Simulation summary

When an O vacancy adjacent to Nb incorporated on the Hf sublattice (V(O)–Nb(Hf)) in monoclinic hafnia (space group P2_1/c) (charge -1, spin 1, on the O site with 4 Hf at a mean 2.20 Å, about C1 symmetry, nucleus: Hf with 6 O at 2.07 to 2.20 Å, 3.27 Å from the atom with the most spin) is calculated with HSE06, the net spin on the atom (in its Voronoi cell) is 0.036 electrons, the net p spin on the atom (in its PAW sphere) is 0.001 electrons and the net d spin on the atom (in its PAW sphere) is 0.028 electrons. We ran PBEsol on HSE06 geometries on Ir incorporated on the Ga sublattice (Ir(Ga)) in beta-gallium(III) oxide (space group C2/m) (charge +1, spin 1/2, on the Ga site with 6 O at a mean 2.00 Å, about Cs symmetry, nucleus: Ga with 4 O at 1.82 to 1.88 Å, 3.37 Å from the atom with the most spin, mean of 2 alike) and found that its net spin on the atom (in its Voronoi cell) is 0.001 electrons. We ran r2SCAN on HSE06 geometries on Sc incorporated on the Ga sublattice adjacent to Mn incorporated on the Ga sublattice (Sc(Ga)–Mn(Ga)) in wurtzite gallium nitride (space group P6_3mc) (charge 0, spin 2, about Cs symmetry, nucleus: Sc with 4 N at 2.05 to 2.09 Å, part of the defect, 3.17 Å from the atom with the most spin) and found that its net spin on the atom (in its Voronoi cell) is 0.011 electrons. We ran HSE06 on Ir on Al's site in wurtzite AlN (space group P63mc) (charge 0, spin 1, about C3v symmetry, nucleus: Ir with 4 N at 2.06 to 2.07 Å, part of the defect and with the most spin) and found that its net spin on the atom (in its Voronoi cell) is 1.229 electrons, its net s spin on the atom (in its PAW sphere) is 0.057 electrons, its net p spin on the atom (in its PAW sphere) is 0.033 electrons and its net d spin on the atom (in its PAW sphere) is 1.038 electrons. When Cu incorporated on the La sublattice (Cu(La)) in hexagonal lanthana (space group P-3m1) (charge +2, spin 1, about C1 symmetry, nucleus: La with 7 O at 2.29 to 2.69 Å, 2.67 Å from the atom with the most spin) is calculated with DD-PBE0 on HSE06 geometries (remark: a lower, rearranged state exists), the net spin on the atom (in its Voronoi cell) is 0.014 electrons. When an interstitial O atom adjacent to P incorporated on the C sublattice (O(i)–P(C)) in 4H-silicon carbide (4H polytype, charge 0, spin 1/2, on the quasi-cubic site of C, about C1 symmetry, nucleus: C with 4 Si at 1.84 to 1.89 Å, 1.87 Å from the atom with the most spin) is calculated with r2SCAN on HSE06 geometries (remark: this charge is never the stable one; probably depends on the cell's size; sensitive to the k-mesh), the net spin on the atom (in its Voronoi cell) is 0.025 electrons. We ran DD-PBE0 on HSE06 geometries on Y incorporated on the Zr sublattice (Y(Zr)) in HfZrO4 (HZO) (space group Pc) (polar orthorhombic phase, Hf and Zr in alternate (001) planes, charge 0, spin 1/2, about C1 symmetry, nucleus: Hf with 7 O at 2.03 to 2.28 Å, 4.53 Å from the atom with the most spin) (remark: a lower, rearranged state exists) and found that its net spin on the atom (in its Voronoi cell) is 0.001 electrons. When an interstitial Ca atom (Ca(i)) in diamond cubic silicon (charge 0, spin 1, about C3v symmetry, nucleus: Si with 4 Si at 2.34 to 2.36 Å, 4.56 Å from the atom with the most spin, mean of 6 alike) is calculated with HSE06 (remark: probably depends on the cell's size), the net spin on the atom (in its Voronoi cell) is 0.012 electrons, the net s spin on the atom (in its PAW sphere) is 0.004 electrons, the net p spin on the atom (in its PAW sphere) is -0.001 electrons and the net d spin on the atom (in its PAW sphere) is 0.001 electrons.